| crystal | space group | functional | result |
|---|---|---|---|
| NiGeO3 | R-3 | DFT (r2SCAN) | hole effective mass (harmonic mean over directions) 3.770 m_0; maximum local spin moment 1.678 Bohr magnetons |
| Zr4CoRh5Sn4 | Pm | DFT (PBEsol) | formation energy -0.77 eV/atom |
| cubic Ag3TlZrS4 | P-43m, no. 215 | DFT (PBEsol) | C44 1.93 GPa; VRH Poisson's ratio 0.431; longitudinal wave speed cL in a polycrystal 3.067 km/s; vt (polycrystal) 1.069 km/s; elastic Debye temperature θD 122.1 K |
| trigonal TiPt2Si6 | P-3m1, no. 164 | OFR2 | density of electronic states g(E) within roughly 0.2 eV on either side of the Fermi level 0.413 states/eV per atom |